{"compound": "Y2Pd3P (yttrium palladium phosphide)", "space_group": "#69", "method": "r2SCAN meta-GGA", "absorption cross section per particle volume (C_abs/V) for a small sphere immersed in water, 400 to 700 nm [μm²/μm³]": 21, "absorption cross section per particle volume (C_abs/V) for a small sphere immersed in water, 700 to 1350 nm [μm²/μm³]": 5.1}
{"compound": "intermetallic LaPd2InGa2", "space_group": "#164", "method": "r2SCAN meta-GGA", "absorption cross section per particle volume (C_abs/V) for a small sphere immersed in water, 400 to 700 nm [μm²/μm³]": 23, "absorption cross section per particle volume (C_abs/V) for a small sphere immersed in water, 700 to 1350 nm [μm²/μm³]": 5.8}
{"compound": "Ho3Ni6Si2 (holmium nickel silicide)", "space_group": "#229", "method": "r2SCAN meta-GGA", "absorption cross section per particle volume (C_abs/V) for a small sphere immersed in water, 400 to 700 nm [μm²/μm³]": 18, "absorption cross section per particle volume (C_abs/V) for a small sphere immersed in water, 700 to 1350 nm [μm²/μm³]": 3.6}
{"compound": "intermetallic Ni4Pd5Ag", "space_group": "#123", "method": "r2SCAN meta-GGA", "absorption cross section per particle volume (C_abs/V) for a small sphere immersed in water, 400 to 700 nm [μm²/μm³]": 18, "absorption cross section per particle volume (C_abs/V) for a small sphere immersed in water, 700 to 1350 nm [μm²/μm³]": 3.5}
{"compound": "SrCaPt", "space_group": "Pnma", "method": "r2SCAN meta-GGA", "absorption cross section per particle volume (C_abs/V) for a small sphere immersed in water, 400 to 700 nm [μm²/μm³]": 35, "absorption cross section per particle volume (C_abs/V) for a small sphere immersed in water, 700 to 1350 nm [μm²/μm³]": 5.1}
{"compound": "YTe2Se", "space_group": "#63", "method": "r2SCAN+rVV10", "absorption cross section per particle volume (C_abs/V) for a small sphere immersed in water, 400 to 700 nm [μm²/μm³]": 27, "absorption cross section per particle volume (C_abs/V) for a small sphere immersed in water, 700 to 1350 nm [μm²/μm³]": 1.1}
{"compound": "Ba2Zn6Si3 (barium zinc silicide)", "space_group": "#189", "method": "r2SCAN meta-GGA", "absorption cross section per particle volume (C_abs/V) for a small sphere immersed in water, 400 to 700 nm [μm²/μm³]": 9.3, "absorption cross section per particle volume (C_abs/V) for a small sphere immersed in water, 700 to 1350 nm [μm²/μm³]": 3.7}
{"compound": "intermetallic Ag7In2Sn2", "space_group": "#12", "method": "r2SCAN meta-GGA", "absorption cross section per particle volume (C_abs/V) for a small sphere immersed in water, 400 to 700 nm [μm²/μm³]": 12, "absorption cross section per particle volume (C_abs/V) for a small sphere immersed in water, 700 to 1350 nm [μm²/μm³]": 2.7}
{"compound": "intermetallic VRu3", "space_group": "#25", "method": "r2SCAN meta-GGA", "absorption cross section per particle volume (C_abs/V) for a small sphere immersed in water, 400 to 700 nm [μm²/μm³]": 6.2, "absorption cross section per particle volume (C_abs/V) for a small sphere immersed in water, 700 to 1350 nm [μm²/μm³]": 2.6}
{"compound": "FeEuOSe", "space_group": "#129", "method": "r2SCAN meta-GGA", "absorption cross section per particle volume (C_abs/V) for a small sphere immersed in water, 400 to 700 nm [μm²/μm³]": 12, "absorption cross section per particle volume (C_abs/V) for a small sphere immersed in water, 700 to 1350 nm [μm²/μm³]": 4.2}
{"compound": "V6GaSi (vanadium gallium silicide)", "space_group": "#200", "method": "r2SCAN meta-GGA", "absorption cross section per particle volume (C_abs/V) for a small sphere immersed in water, 400 to 700 nm [μm²/μm³]": 11, "absorption cross section per particle volume (C_abs/V) for a small sphere immersed in water, 700 to 1350 nm [μm²/μm³]": 4.0}
{"compound": "Nb12Pd3In", "space_group": "Pmmm", "method": "r2SCAN meta-GGA", "absorption cross section per particle volume (C_abs/V) for a small sphere immersed in water, 400 to 700 nm [μm²/μm³]": 11, "absorption cross section per particle volume (C_abs/V) for a small sphere immersed in water, 700 to 1350 nm [μm²/μm³]": 3.0}